With r2SCAN (VASP), we obtain for In on Al's site at the intrinsic stacking fault on (111) in AlN (F-43m) (charge 0) (remark: not checked against measurements) an E_seg at the site nearest the fault plane, negative for binding of 0.152 eV, a ΔE_seg (most favorable site near the fault, negative = segregation favored) of -0.001 eV and a change in the fault energy per 1% of sites (of the Al sites, estimated for a dilute random solution) of 3.0 mJ/m².
With r2SCAN meta-GGA, we obtain for a Zn atom (bonded to 3 O at 1.86 to 1.97 Å) in InGaZnO4 in a low-density amorphous state at 5.24 g/cm³ (sample 8, generated by quenching, no defect introduced) (remark: such values missed their lab check; a learned potential made the glass) a C_Q(⁶⁷Zn) of 53.1 MHz and an EFG asymmetry parameter η of 0.44.
Calculations on the reaction HfCl4 → HfCl3* + Cl* at a full inhibitor layer of 3-hexyne (bound by hexyne → C6H9* + ½ H2; 3.0 per nm²), less one molecule per cell, on Pt(111) (clean surface) (simulation cell cross-section 1.67 nm²) with rev-vdW-DF2//r2SCAN+rVV10 (remark: not checked against measurements) yield a transition-state energy relative to the separated reactants of -0.65 eV, an activation barrier relative to the adsorbed state of 0.44 eV, a transition-state destabilization by the inhibitor (positive if raised), inhibited minus uninhibited surface at their respective best sites of 0.55 eV and a reaction energy to the adsorbed products, relative to the separated reactants of -0.72 eV.
With r2SCAN ΔSCF on r2SCAN+rVV10 geometries, we obtain for an F atom (bonded to Si of the surface; accepting an H bond from O) of reacted NF3 (split into N (on Si) and 3 × F (on Si)) on dimerized Si(100) (2×1) fully covered by OH/H pairs, one per dimer, with the OH groups in line along one side of the row (surface concentration Γ = 0.85 nm⁻²) (remark: not checked against measurements; other products may be lower) a F 1s XPS chemical shift referenced to the F atom bonded to N in the free NF3 molecule of -5.37 eV, an initial-state contribution to the F 1s core-level shift relative to F bonded to N in gas-phase NF3 of -3.82 eV and a final-state effect on the F 1s core-electron binding energy shift from F bonded to N in gaseous NF3 of -1.55 eV.
With HSE06 hybrid DFT, we obtain for Ge on Y's site next to a vacancy of Y in cubic Y2O3 (Ia-3) (in the lowest form on its migration path) (remark: a rival form or path lies close; not checked against measurements) a relaxation volume ΔV_rel of the -2 charge state, Fermi energy at the valence band edge of -3.4 Å3 and a relaxation volume at charge -2, Fermi level at the bottom of the conduction band of -12.7 Å3.
With r2SCAN+rVV10 on r2SCAN geometries, we obtain for an extra Zn atom in organosilicate glass (SiCOH) with two methyl groups to three Si (charge +1, Fermi level at mid-gap, mean over cells' lowest sites) (remark: not checked against measurements; the glass is a bond-switching model) a solution energy with bulk zinc as the reference state of 2.38 eV and an insertion energy relative to an isolated Zn atom of 0.69 eV.
Calculations on an O atom (in C3H7AlO; bonded to C and Al; accepting an H bond from O) of the adsorbed product of the step O-H* + O-AlMe(OiPr)* → (O)2Al(OiPr)* + CH4 (earlier: AlMe2(OiPr) monomer binds at O-H and loses Me as CH4) on amorphous SiO2 with 4.1 OH per nm² (coverage 0.69 per nm²) with HSE06 ΔSCF on r2SCAN+rVV10 geometries (remark: its lab check passed, but had no case like this; one small patch, and a learned potential made the glass; the surface is metastable, as it has a lower form; the product may have lower forms) yield an O 1s core ionization energy (relative to the vacuum level of the surface with no adsorbate, calibrated using one experimental peak) of 537.48 eV and a XPS chemical shift of O 1s from the substrate component of -0.69 eV.
With ωB97M-V/SMD//B3LYP-D4, we obtain for aqueous-phase OH⁻ attack cleaving the B–O linkage of a B(OH)F-OSi(OH)3 cluster representing borosilicate glass (3 additional explicit water molecules, 1 M etchant, associative pathway, not the lowest path found) (remark: this method missed its lab check) a Gibbs free energy of activation ΔG‡ at 25 °C for the greatest climb from the reactants or any previously reached minimum of 73.5 kJ/mol.
Calculations on Ta on Si's site in beta-Si3N4 (P63/m) (charge 0, spin 1/2, about Cs symmetry, nucleus: N with 2 Si at 1.69 to 1.71 Å and 1 Ta at 1.94 Å, 1.94 Å from the atom with the most spin, mean of 2 alike) with r2SCAN on HSE06 geometries yield a ¹⁴N nuclear quadrupole coupling constant of 1.06 MHz and a ∫(ρ↑ − ρ↓) dV over the atom's Voronoi cell of 0.040 electrons.
Calculations on ScCu2 (I4/mmm) with HSE06 hybrid DFT (remark: not checked against measurements) yield a resistivity–mean free path product for transport along a, constant-λ approximation of 13.6 ×10⁻¹⁶ Ω m², a c-axis ρ₀λ figure of merit in the constant-mean-free-path approximation of 15.5 ×10⁻¹⁶ Ω m² and a direction-averaged ρ₀λ product (constant mean free path approximation) of 14.1 ×10⁻¹⁶ Ω m².
Calculations on the gas-phase reaction GeCl3(NHtBu) → GeCl3(NH2) + Me2C=CH2 with CCSD(T)//PBE0-D3(BJ) (remark: not checked against measurements) yield a ΔH‡ (298 K), one step of 273.0 kJ/mol.
Calculations on N on O's site in amorphous In-Ga-Zn oxide (In:Ga:Zn = 5:1:3) (at an O site originally bonded to Zn at 1.90 Å, Zn at 2.10 Å, In at 2.11 Å, In at 2.15 Å, Fermi level at the conduction band minimum, against ½N2 and ½O2) with HSE06 hybrid DFT (remark: a learned potential made the glass; not checked against measurements, and a related check on crystals missed; a single hole may be bound too weakly; one site in one model) yield a formation energy at charge 0 of 4.74 eV.
Calculations on BF3 adsorbed on the chlorine-terminated Si0.5Ge0.5(100) surface with a (2×1) dimer reconstruction and a single Cl on each dimer atom (0.82 intact molecules per nm²) with r2SCAN+rVV10 in VASP (remark: not checked against measurements; one random arrangement of the alloy) yield an adsorption energy, defined as E(adsorbate/surface) − E(surface) − E(free adsorbate) of -0.21 eV.
Calculations on a Si DB backed by three C atoms near the interface of SiO2 with the polar faces of 4H-SiC, interface model 2 (0.7 Å into the 4H-SiC from interface 1, the Si face, (0001), of 4H-SiC against SiO2, total charge 0, reaction: Si• + H2 → Si-H + H) with RPBE + transition-state theory with a kT/h prefactor (remark: one path at one site in one model; no saddle lies above both ends; the same calculation in HSE06 missed its lab check) yield a log10(k_f/s⁻¹) with zero-point energy correction at 125 °C of 5.9 and a log10(k_f/s⁻¹) with zero-point energy correction at 400 °C of 9.0.
With HSE06 (relaxed in HSE06), we obtain for (H2)_i in a-In2O3 (E_F at the CBM, relative to H2 gas) (remark: a learned potential made the glass; not checked against measurements) a std. dev. of E_form among sites neighboring voids where H2 does not dissociate (charge 0) of 0.07 eV.
Calculations on heavily tin-doped InAs (F-43m, 1.1×10²¹ dopant atoms/cm³ on 6.25% of the indium sites) (periodic doping, neutral charge state, lattice vectors held at pristine r2SCAN+rVV10 values, SOC off) with LAK on r2SCAN geometries (remark: not checked against measurements) yield an impurity scattering potential for electrons (rms matrix element times cell volume) at q = 1.03 Å⁻¹ and 1.19 eV from the conduction band edge of 85 eV Å³.